Computed values

According to DFT-PBEsol, the band of the rock of BH2 bonded to Ge and Si (one mode per cell) at the reacting site after the step BH3(g) → BH2* + H* (at the two atoms of one dimer (bare Si and bare Ge)) on otherwise H-covered Si(001)-2×1 (2.4 nm² cell) (remark: not checked against measurements; the product may have lower forms) has an infrared intensity per cell for polarization perpendicular to the surface of 0.0 km/mol. At the r2SCAN+rVV10 level, the band of the O-H stretch of hydrogen-bonded OH bonded to Si (the 3rd highest in wavenumber of 3 such; one mode per cell) at the reacting site after the step O-H* + SiMe3(NMe2) → O-SiMe2(NMe2)* + CH4 on amorphous SiO2 with 4.1 OH per nm² (1.5 nm² cell) (remark: not checked against measurements; one small patch, and a learned potential made the glass; noisy force constants; the product may have lower forms) shows an infrared intensity per cell for polarization perpendicular to the surface of 280 km/mol.